Simulation summary

Crystal; System; Method; 2M_S at R = 0.4 Å; 2M_S at R = 0.45 Å; 2M_S at R = 0.5 Å; 2M_S at R = 0.7 Å; 2M_S at R = 0.8 Å; 2M_S at R = 0.9 Å
isolated neutral Ag–Pb atom pair; unrestricted formalism, lowest electronic state obtained; scalar-relativistic r²SCAN; 1; 1; 1; 1; 1; 1